Simulation summary

Crystal; System; Functional; Remark; Result
InGaZnO4 quenched into the amorphous state at 3 K ps⁻¹; "O atom (bonded to 2 In, 1 Ga and 1 Zn; 3.76 Å from the defect) at an O vacancy holding one H (charge +1; as H on metal; the missing O was bonded to 1 In, 1 Ga and 2 Zn; nearest metals Ga at 1.9 Å, Zn at 2.1 Å, Zn at 2.5 Å, In at 2.6 Å and Ga at 3.5 Å)"; r²SCAN; "not checked against measurements; a learned potential made the glass; without the cell's charged background, about 0.2 eV higher per unit of positive charge; with the core hole its sign may differ"; "initial-state O 1s core-level binding energy shift relative to the O average in the defect-free film 0.35 eV; change in the atom's initial-state O 1s binding energy on introducing the defect 0.04 eV"
In-Ga-Zn oxide (amorphous, 3:1:1 metal atomic ratio); "O atom (bonded to 2 In, 1 Ga and 1 Zn; 3.62 Å from the defect) at interstitial H (charge +1; as a hydroxyl; nearest metals In at 2.4 Å, In at 2.8 Å, Zn at 2.8 Å, In at 2.8 Å and In at 2.9 Å)"; r²SCAN; "not checked against measurements; a learned potential made the glass; without the cell's charged background, about 0.2 eV higher per unit of positive charge; with the core hole its sign may differ"; "initial-state O 1s core-level binding energy shift relative to the O average in the defect-free film -0.20 eV; change in the atom's initial-state O 1s binding energy on introducing the defect 0.22 eV"
amorphous In-Ga-Zn oxide (In:Ga:Zn = 5:1:3); "O atom (bonded to 3 In and 1 Zn; 2.55 Å from the defect) at an O vacancy holding two H (charge +2; as one H on metal and a hydroxyl; the missing O was bonded to 3 In and 1 Zn; nearest metals In at 2.0 Å, In at 2.5 Å, In at 2.6 Å, Zn at 2.6 Å and In at 3.6 Å)"; r²SCAN; "not checked against measurements; a learned potential made the glass; without the cell's charged background, about 0.2 eV higher per unit of positive charge; with the core hole its sign may differ"; "initial-state O 1s core-level binding energy shift relative to the O average in the defect-free film 0.33 eV; change in the atom's initial-state O 1s binding energy on introducing the defect 0.39 eV"
gallium zinc oxide (amorphous, 1 Ga per 2 Zn); "O atom (bonded to 3 Ga; 2.31 Å from the defect) at interstitial H (charge -1; as a hydroxyl; nearest metals Ga at 2.3 Å, Zn at 2.4 Å, Ga at 2.7 Å, Ga at 2.8 Å and Zn at 2.9 Å)"; r²SCAN; "not checked against measurements; a learned potential made the glass; metals trap two of the electrons, and in HSE06 such forms are almost never as stable as charge +1; without the cell's charged background, about 0.2 eV higher per unit of positive charge; with the core hole its sign may differ"; "initial-state O 1s core-level binding energy shift relative to the O average in the defect-free film -0.13 eV; change in the atom's initial-state O 1s binding energy on introducing the defect -0.22 eV"
In-Ga-Zn oxide (amorphous, 1:2:1 metal atomic ratio); "O atom (bonded to 3 In; to 4 In without the defect; 3.33 Å from the defect) at an O vacancy (charge 0; the missing O was bonded to 3 In and 1 Ga; nearest metals In at 1.3 Å, Ga at 2.0 Å, In at 2.4 Å, In at 2.5 Å and Zn at 3.1 Å)"; r²SCAN; "not checked against measurements; a learned potential made the glass; with the core hole its sign may differ"; "initial-state O 1s core-level binding energy shift relative to the O average in the defect-free film -0.17 eV; change in the atom's initial-state O 1s binding energy on introducing the defect -0.07 eV"
In-Ga-Zn oxide (amorphous, 1:3:2 metal atomic ratio); "O atom (bonded to 2 Ga and 1 Zn; 3.91 Å from the defect) at an O vacancy holding one H (charge -1; as H on metal; the missing O was bonded to 1 Ga and 3 Zn; nearest metals Ga at 1.6 Å, Zn at 1.6 Å, Ga at 2.0 Å, Ga at 3.2 Å and Ga at 3.3 Å)"; r²SCAN; "not checked against measurements; a learned potential made the glass; it may ionize in a larger cell; metals trap two of the electrons, and in HSE06 such forms are almost never as stable as charge +1; without the cell's charged background, about 0.2 eV higher per unit of positive charge; with the core hole its sign may differ"; "initial-state O 1s core-level binding energy shift relative to the O average in the defect-free film -0.54 eV; change in the atom's initial-state O 1s binding energy on introducing the defect -0.09 eV"
In-Ga-Zn oxide (amorphous, 2:3:1 metal atomic ratio); O vacancy (charge +2); r²SCAN; "not checked against measurements; a learned potential made the glass; without the cell's charged background, about 0.2 eV higher per unit of positive charge; with the core hole its sign may differ; some sites include a lasting rearrangement of the glass"; "initial-state O 1s core-level shift (CLS) in binding energy versus the same atoms in the pristine host, averaged first over O within a 4 Å radius of the defect and then over 7 defect sites 0.20 eV; initial-state O 1s BE shift (avg. over O within 4 Å of the defect vs. same atoms without it, min. of 7 sites) -0.11 eV; initial-state O 1s core-electron binding energy shift (ΔCEBE) from the same atoms in the defect-free host, averaged over O within 4 Å of the defect, maximum of 7 sites sampled 0.46 eV"
amorphous Ga-Zn oxide (Ga:Zn = 5:1); "O atom (bonded to 3 Ga; 2.40 Å from the defect) at an O vacancy holding two H (charge 0; as two H on metals; the missing O was bonded to 3 Ga; nearest metals Ga at 1.6 Å, Ga at 2.0 Å, Ga at 2.1 Å, Ga at 3.5 Å and Ga at 3.5 Å)"; r²SCAN; "not checked against measurements; a learned potential made the glass; with the core hole its sign may differ"; "initial-state O 1s core-level binding energy shift relative to the O average in the defect-free film -0.43 eV; change in the atom's initial-state O 1s binding energy on introducing the defect -0.12 eV"
In-Ga-Zn oxide (amorphous, 1:3:6 metal atomic ratio); "O atom (bonded to 1 In, 1 Ga and 1 Zn; 2.25 Å from the defect) at interstitial H (charge +1; as a hydroxyl; nearest metals Zn at 2.5 Å, Zn at 2.5 Å, In at 2.7 Å, Ga at 2.9 Å and Zn at 3.0 Å)"; r²SCAN; "not checked against measurements; a learned potential made the glass; the structure isn't a minimum in HSE06; without the cell's charged background, about 0.2 eV higher per unit of positive charge; with the core hole its sign may differ"; "initial-state O 1s core-level binding energy shift relative to the O average in the defect-free film -0.31 eV; change in the atom's initial-state O 1s binding energy on introducing the defect 0.19 eV"
amorphous In-Zn oxide (In:Zn = 2:1); O atom (neighbours Zn at 2.02 Å (which has 4 O), In at 2.06 Å (5 O), In at 2.16 Å (4 O), In at 2.24 Å (6 O)), defect-free, quenched sample 1; r²SCAN; "not checked against measurements; a learned potential made the glass"; initial-state O 1s core-level binding energy shift relative to the O average in the defect-free film -0.11 eV
amorphous In-Ga oxide (In:Ga = 1:1); "O atom (bonded to 1 In and 2 Ga; 3.58 Å from the defect) at interstitial H (charge +1; as a hydroxyl; nearest metals In at 2.6 Å, In at 2.7 Å, Ga at 2.8 Å, In at 2.8 Å and Ga at 2.9 Å)"; r²SCAN; "not checked against measurements; a learned potential made the glass; without the cell's charged background, about 0.2 eV higher per unit of positive charge; with the core hole its sign may differ"; "initial-state O 1s core-level binding energy shift relative to the O average in the defect-free film 0.72 eV; change in the atom's initial-state O 1s binding energy on introducing the defect 0.09 eV"
Ga2O3 with an amorphous structure; "O atom (bonded to 3 Ga; 2.59 Å from the defect) at an O vacancy holding two H (charge 0; as two H on metals; the missing O was bonded to 4 Ga; nearest metals Ga at 1.8 Å, Ga at 2.1 Å, Ga at 2.2 Å, Ga at 2.3 Å and Ga at 3.2 Å)"; r²SCAN; "not checked against measurements; a learned potential made the glass; with the core hole its sign may differ"; "initial-state O 1s core-level binding energy shift relative to the O average in the defect-free film -0.04 eV; change in the atom's initial-state O 1s binding energy on introducing the defect 0.03 eV"